We ran r2SCAN with HSE06 band edges on Al on Ge's site in CaGe2O5 in P-1 (site 1a at 0 0 0) (remark: further charges may be stable) and found that its 300 K emission peak width (FWHM) for capture of a CBM electron by the 0 charge state is 0.71 eV. When the vacancy–S complex (VO–SO) in low quartz (SiO2) is calculated with HSE06 (remark: S_O–v_O(+2) has rearranged away from the named sites; S_O–v_O(+2) may not be converged; S_O(+2) may not be converged; the host may rearrange around S_O(+2)), the E_bind (EF at the VBM, energy cost of separating the pair) is -0.72 eV.